First-principles data

| Formula | System | Theory | Remark | Result |
|---|---|---|---|---|
| amorphous phase of In-Ga-Zn-O with 1:2:1 cation stoichiometry | O atom (bonded to 1 In and 2 Ga at 1.85 to 2.11 Å), melt-quench model no. 8, without defects | LAK on r²SCAN geometries | such values missed their lab check; a learned potential made the glass | quadrupole coupling C_Q of ¹⁷O 4.58 MHz |
| amorphous phase of In-Ga-Zn-O with 2:1:1 cation stoichiometry | O atom (bonded to 1 In, 1 Ga and 1 Zn; 2.93 Å from the defect) at an O vacancy with one H 2.3 Å away (charge -1; as H on metal; the missing O was bonded to 1 In and 2 Ga; the metals nearest to the vacant site are Ga at 1.7 Å, In at 1.7 Å, Ga at 2.2 Å, Zn at 3.2 Å and In at 3.2 Å) | r²SCAN | such values missed their lab check; a learned potential made the glass; it may ionize in a larger cell; metals trap two of the electrons, and in HSE06 such forms are almost never as stable as charge +1 | quadrupole coupling C_Q of ¹⁷O 5.96 MHz; field-gradient asymmetry η 0.51 |
| a-InZnO (In:Zn = 1:2) | O atom (bonded to 1 In and 3 Zn; 3.96 Å from the defect) at interstitial H (charge +1; as a hydroxyl; nearest metals Zn at 2.4 Å, Zn at 2.5 Å, Zn at 2.6 Å, In at 2.7 Å and Zn at 3.0 Å) | HSE06 on r²SCAN geometries | such values missed their lab check; a learned potential made the glass | quadrupole coupling C_Q of ¹⁷O 2.67 MHz |
| amorphous In-Ga-Zn oxide (In:Ga:Zn = 4:1:1) | O atom (bonded to 4 In; 3.01 Å from the defect) (the lower in coupling of 2 such) at an O vacancy with one H 2.9 Å away (charge -1; as H on metal; the missing O was bonded to 3 In and 1 Zn; the metals nearest to the vacant site are In at 1.9 Å, In at 2.1 Å, Zn at 2.2 Å, In at 2.2 Å and In at 3.6 Å) | HSE06 on r²SCAN geometries | such values missed their lab check; a learned potential made the glass; it may ionize in a larger cell; metals trap two of the electrons, and in HSE06 such forms are almost never as stable as charge +1 | quadrupole coupling C_Q of ¹⁷O 1.65 MHz |
| a-In2O3 | O atom (neighbours In at 2.10 Å (which has 5 O), In at 2.15 Å (6 O), In at 2.23 Å (6 O); 1.64 Å from the defect) at an O vacancy holding one H (charge +1; as H on metal; the missing O was bonded to 4 In; nearest metals In at 2.3 Å, In at 2.4 Å, In at 2.5 Å, In at 2.5 Å and In at 3.0 Å) | LAK on r²SCAN geometries | such values missed their lab check; a learned potential made the glass | quadrupole coupling C_Q of ¹⁷O 3.19 MHz; field-gradient asymmetry η 0.34 |
| a-InGaZnO4 | O atom (bonded to 1 In, 1 Ga and 1 Zn; 3.73 Å from the defect) at interstitial H (charge -1; as H on metal; nearest metals In at 1.8 Å, In at 2.2 Å, Zn at 2.4 Å, Ga at 3.1 Å and Ga at 3.3 Å) | LAK on r²SCAN geometries | such values missed their lab check; a learned potential made the glass; usually not the lowest form at this charge; includes a lasting rearrangement of the glass | quadrupole coupling C_Q of ¹⁷O -3.07 MHz |
| a-InGaO (In:Ga = 2:1) | O atom (bonded to 4 In at 2.06 to 2.42 Å), melt-quench model no. 8, without defects | LAK on r²SCAN geometries | such values missed their lab check; a learned potential made the glass; the sign means little, as η is near 1 | quadrupole coupling C_Q of ¹⁷O 2.07 MHz |
| amorphous In-Zn oxide (In:Zn = 1:3) | O atom (bonded to 4 Zn at 1.92 to 2.02 Å), defect-free, quenched sample 6 | LAK on r²SCAN geometries | such values missed their lab check; a learned potential made the glass; the sign means little, as η is near 1 | quadrupole coupling C_Q of ¹⁷O -2.60 MHz |